In2SiO5 (space group Pnnm) by PBE0 (remark: without LO-TO splitting) → ω_max(Γ) 1004 cm^-1